DFT results

Nb₈MnO₇ in P4/mmm, no. 123, (001)-oriented surface, no spin
functional: r²SCAN
surface energy: 1.08 J/m2

orthorhombic Ni₂La₃O₇ in Cmcm, no. 63, (111)-oriented surface
functional: r²SCAN
surface energy: 1.24 J/m2

Cu₂BaS₂ in P2₁/c, no. 14, (021)-oriented surface
functional: r²SCAN
surface energy: 0.52 J/m2

Co₉Ta₂Si in P3̄m1, no. 164, (0001)-oriented surface
functional: r²SCAN
surface energy: 2.29 J/m2

SnPbMn₆ in P6̄m2, no. 187, (112̄0)-oriented surface
functional: r²SCAN
surface energy: 0.95 J/m2

CaBeC₂O₆ in P4̄2₁m, no. 113, (111)-oriented surface
functional: r²SCAN
surface energy: 0.43 J/m2

La₅As₄H in I4/m, no. 87, (001)-oriented surface
functional: r²SCAN
surface energy: 0.59 J/m2

Ba2MgIrO6 in P63mc, (11-20) surface
functional: r²SCAN
surface energy: 0.97 J/m2